Computed values

Formula & Space group & System & Functional & Remark & Result & expt. \\
\hline
CsNC & Amm2 & neutral N vacancy, 36-atom cell & r2SCAN & - & net spin moment of the cell 3 μB; largest spin moment on one atom 2.439 μB & - \\
AgCuIn6 & C2/m & - & PBEsol & - & volume 23.0 Å³ per atom & - \\
NaCl-type TbSe & - & - & LDA & - & density of states within about 0.2 eV of the Fermi level 2.877 states/eV per atom; mean Fermi velocity 1.497 10⁵ m/s; spin polarisation near the Fermi level -79.87 %; largest spin moment on one atom 6.347 μB & ordered moment 7.5 μB (for Tb, 4.2 K) \\
Cu$_3$Ru & Pm$\bar{3}$m, #221 & - & r2SCAN & - & density of states within about 0.4 eV of the Fermi level 0.904 states/eV per atom & - \\
K$_2$TiF$_6$ & P$\bar{3}$m1, #164 & neutral $\mathrm{V_{F}}$, supercell of 27 atoms & PBEsol & - & mean outward shift of the defect site's first shell of neighbours 0.178 Å; largest shift of a host atom 1.015 Å & - \\
(100) Sc$_5$InN$_6$ surface & C2/m, #12 & slab thickness = 9.6 Å & PBEsol & - & ionization potential 3.50 eV & - \\
(11$\bar{2}$0) ordered Sc$_{0.5}$In$_{0.5}$N surface & R$\bar{3}$m, #166 & slab thickness = 6.5 Å & PBE & doubtful: it includes the strain energy of another functional's geometry & surface energy 1.84 J/m² & - \\
Ga$_2$S$_3$ & Imm2, #44 & - & PBE & doubtful: it includes the strain energy of another functional's geometry & energy of formation -0.63 eV per atom & Ga2S3 (Cc): formation enthalpy -122.8 kcal/mol (298 K) \\
antiperovskite Sc$_3$AlC & - & neutral $\mathrm{C_{Al}}$, supercell of 40 atoms & vdW-DF-C09 & - & density of states within about 0.4 eV of the Fermi level 0.351 states/eV per atom & - \\
ordered SnS$_{1.5}$Se$_{0.5}$ & Cm, #8 & 2D sheet, thickness 1 layer & r2SCAN+rVV10 & doubtful & ionization potential 6.59 eV & - \\
1T-TiSe$_2$ & - & 2D sheet, 2 layers thick & vdW-DF & - & density of states within about 0.2 eV of the Fermi level 0.254 states/eV per atom & - \\
TiNiSi4 & R-3m & (11-20) surface, 5.5 Å film & MACE-MPA-0 (machine-learned potential) & - & surface energy 1.52 J/m² & - \\
WAs$_2$ & C2/m, #12 & neutral $\mathrm{V_{W}}$, supercell of 36 atoms & PBE & - & mean outward shift of the defect site's first shell of neighbours -0.035 Å; largest shift of a host atom 0.181 Å & - \\
(11$\bar{2}$0) MnFePtNi surface & R3m, #160 & slab thickness = 4.0 Å & PBEsol & not the ground state & mean distance to the nearest neighbour 2.443 Å; distance between the film's outermost nuclei 2.877 Å; shortest distance between two atoms 2.249 Å & - \\
CuSb2GaTe5 & P3m1 & Bi substituting for Te (site 5 of 5), 1 in 20 & LDA & doubtful: it includes the strain energy of another functional's geometry & substitution energy 0.31 eV & - \\
(001) HfGeO$_4$ surface & I4$_1$/a, #88 & slab thickness = 5.3 Å & LDA & doubtful: it includes the strain energy of another functional's geometry & surface energy 1.51 J/m² & - \\